## Hf3Zr2C5 (I4/mmm, no. 139)
r2SCAN+SOC results
calculated VBM–CBM gap: 0.00 eV

## Pd3Ni (P63/mmc), (0001) surface, 6.6 Å film
DFT-r2SCAN results
specific surface energy: 1.46 J/m2

## BaIrRhP2 (I-4m2, no. 119)
r2SCAN+SOC results
DOS near EF (about ±0.4 eV): 0.524 states/eV per atom

## Y3Sc3AsS5 (Cm, no. 8)
DFT-r2SCAN results
DOS near EF (about ±0.4 eV): 0.460 states/eV per atom
polycrystalline shear modulus in the Voigt-Reuss-Hill approximation: 54.13 GPa
isotropic Young's modulus in the Voigt–Reuss–Hill (VRH) scheme: 136.8 GPa
ΔH_mix relative to Sc6AsS5 (C2/m) and Y6AsS5 (C2/m): 22.03 meV atom⁻¹
Poisson's ratio (Hill): 0.264
polycrystalline P-wave velocity: 6.187 km s⁻¹

## pyrochlore potassium niobate, Zr-on-Nb substitution, site fraction 1/8
DFT-r2SCAN results
lattice parameter a: 10.64 Å
average distance from the dopant site to its 6 nearest neighbors: 2.090 Å
relative variation of the volume per atom: 1.542 %

## (1 0 0)-oriented Ca2ZrO4 surface (Pbam, no. 55), t_film = 14.2 Å
DFT-HSE06 results
specific surface energy: 1.44 J/m2

## Cu2Au3Sn (P1, no. 1)
DFT (LDA) results
remark: doubtful: the cell and its end members may not have kept one structure
ΔH_mix relative to Au5Sn (R32) and Cu5Sn (R32): -5.622 meV atom⁻¹

## VTaC2 (P4mm), neutral Ta-on-V antisite (site 3 of 3), 48-atom cell
DFT-HSE06 results
DOS near EF (about ±0.4 eV): 0.325 states/eV per atom

## magnesium titanate (MgTiO3) (P-1, no. 2), neutral O monovacancy (next to 2 Mg and 2 Ti), supercell size: 30 atoms
DFT-PBEsol results
calculated largest gap near EF: 2.627 eV
calculated energy gap between occupied and unoccupied states: 0.948 eV
measured: undoped MgTiO3 (geikielite, R-3): band gap = 3.7 eV

## Mo3Ru (Pm-3n)
DFT-PBEsol results
DOS near EF (about ±0.4 eV): 1.072 states/eV per atom

## HfRhPdSn (F-43m, no. 216), neutral Sn on the Rh site, supercell size: 32 atoms
DFT-r2SCAN results
DOS near EF (about ±0.4 eV): 0.454 states/eV per atom

## SmBiO2Br2 (P4mm, no. 99)
DFT-HSE06 results
net magnetic moment μ: 0.83 μB/atom